Simulation summary

[PW91] ordered Mg₀.₃₇₅Zn₀.₆₂₅O (P3m1), +1.5% shear strain between [11-20] and [0001]: directional harmonic mean hole mass ⟨1/mh*⟩⁻¹ = 0.956 mₑ
[AM05+U] CuGaSSe (Cc): directional harmonic mean hole mass ⟨1/mh*⟩⁻¹ = 0.303 mₑ
[RPBE] cubic CsGeCl₃ (Pm-3m): directional harmonic mean hole mass ⟨1/mh*⟩⁻¹ = 0.155 mₑ, GH = 12.43 GPa, Young's modulus (Voigt–Reuss–Hill average) = 31.39 GPa, c11 = 42.00 GPa, c12 = 12.01 GPa
[r2SCAN] AlBP₂ (P3m1), +1% biaxial strain in the (0001) plane: directional harmonic mean hole mass ⟨1/mh*⟩⁻¹ = 0.425 mₑ, energy relative to the unstrained structure = 2.311 meV atom⁻¹, mean in-plane stress (negative in compression) = 2.366 GPa
[PBE+D3] rhombohedral CsGeBr3 (R3m): directional harmonic mean hole mass ⟨1/mh*⟩⁻¹ = 0.125 mₑ
[AM05] rhombohedral perovskite BiAlO₃: directional harmonic mean hole mass ⟨1/mh*⟩⁻¹ = 1.614 mₑ
[PBE] SrYGaO₄ (I4mm), at 8 GPa: directional harmonic mean hole mass ⟨1/mh*⟩⁻¹ = 1.892 mₑ
[PBEsol] ordered Ba₀.₅Ca₀.₅HfO₃ (P4/mmm) (remark: doubtful): directional harmonic mean hole mass ⟨1/mh*⟩⁻¹ = 1.207 mₑ
[PBEsol] KAg2PS4 (I-42m), at 2 GPa: directional harmonic mean hole mass ⟨1/mh*⟩⁻¹ = 0.460 mₑ
[PBEsol] GaIn₂BN₄ (Pm): directional harmonic mean hole mass ⟨1/mh*⟩⁻¹ = 0.264 mₑ
[optB88-vdW] Ga₃Al₃NAs₅ (Pmm2), +0.8% biaxial strain in the (001) plane: directional harmonic mean hole mass ⟨1/mh*⟩⁻¹ = 0.141 mₑ
[PBE] PbMg₂S₂Se (P3m1): directional harmonic mean hole mass ⟨1/mh*⟩⁻¹ = 1.151 mₑ
[r2SCAN] ordered W₀.₅Mo₀.₅S₁.₅Se₀.₅, 2D form, +0.8% uniaxial strain in its plane, at right angles to a shortest lattice vector: directional harmonic mean hole mass ⟨1/mh*⟩⁻¹ = 2.469 mₑ, energy relative to the unstrained structure = 0.708 meV atom⁻¹, uniaxial stress (tension positive) = 1.033 N/m
[mBJ] ordered Cs₀.₅Rb₀.₅CdF₃ (Fm-3m), +2% uniaxial strain along [111] (remark: doubtful): directional harmonic mean hole mass ⟨1/mh*⟩⁻¹ = 1.264 mₑ
[PBE] LiAlW₂O₈ (P2) (remark: doubtful): directional harmonic mean hole mass ⟨1/mh*⟩⁻¹ = 3.304 mₑ
[PBEsol] Ba2ZrPbO6 (Fm-3m), -1.5% biaxial strain in the (111) plane (remark: doubtful): directional harmonic mean hole mass ⟨1/mh*⟩⁻¹ = 1.233 mₑ
[LAK] Y₂Sc₄GaN₇ (R3m): directional harmonic mean hole mass ⟨1/mh*⟩⁻¹ = 0.622 mₑ
[PBEsol] InGaAlP3 (P3m1): directional harmonic mean hole mass ⟨1/mh*⟩⁻¹ = 0.236 mₑ, GH = 41.98 GPa, Young's modulus (Voigt–Reuss–Hill average) = 106.8 GPa, c11 = 140.2 GPa, c12 = 49.19 GPa
[mBJ] ScAlO₃ (Cm) (remark: doubtful): directional harmonic mean hole mass ⟨1/mh*⟩⁻¹ = 2.277 mₑ
[WC] Mg₃P₂ (P-3m1): directional harmonic mean hole mass ⟨1/mh*⟩⁻¹ = 0.296 mₑ
[rVV10] ordered W₀.₅Mo₀.₅Te₂ (Pmmn) (remark: doubtful): directional harmonic mean hole mass ⟨1/mh*⟩⁻¹ = 1.420 mₑ
[PBE] LiZn₂InS₄ (I-42m), at 0.5 GPa: directional harmonic mean hole mass ⟨1/mh*⟩⁻¹ = 0.469 mₑ
[PBEsol+D3] AgP₂ (P2₁/c): directional harmonic mean hole mass ⟨1/mh*⟩⁻¹ = 0.294 mₑ
[PBEsol] ordered Mg₂Hf₀.₅Ti₀.₅O₄ (P222₁) (remark: doubtful): directional harmonic mean hole mass ⟨1/mh*⟩⁻¹ = 1.359 mₑ
[PBE] TaSbO₅ (I4mm), at 5 GPa (remark: doubtful): directional harmonic mean hole mass ⟨1/mh*⟩⁻¹ = 1.530 mₑ
[PBE] BaSrTi2O6 (P4/mmm), -3% biaxial strain in the (110) plane, other dimensions held: directional harmonic mean hole mass ⟨1/mh*⟩⁻¹ = 1.134 mₑ, energy relative to the unstrained structure = 32.26 meV atom⁻¹, mean in-plane stress (negative in compression) = -14.21 GPa
[PBE] ordered Sn₀.₂₅Ge₀.₇₅S (Pm), on the lattice of SnGe3Se4 (remark: doubtful): directional harmonic mean hole mass ⟨1/mh*⟩⁻¹ = 0.760 mₑ
[PBEsol] K₃TaO₈ (I-42m), -0.8% biaxial strain in the (001) plane (remark: doubtful): directional harmonic mean hole mass ⟨1/mh*⟩⁻¹ = 3.569 mₑ
[RPBE] Al5InSb6 (P31m): directional harmonic mean hole mass ⟨1/mh*⟩⁻¹ = 0.151 mₑ
[r2SCAN] Mg₃Hf₂O₇ (Cmc2₁), +4.5% biaxial strain in the (001) plane (remark: doubtful): directional harmonic mean hole mass ⟨1/mh*⟩⁻¹ = 1.217 mₑ
[PBE+D3(BJ)] ordered Ga₀.₅Al₀.₅P (R3m), +2% biaxial strain in the (11-20) plane: directional harmonic mean hole mass ⟨1/mh*⟩⁻¹ = 0.268 mₑ
[AM05] BaCa2S3 (P-3m1): directional harmonic mean hole mass ⟨1/mh*⟩⁻¹ = 0.471 mₑ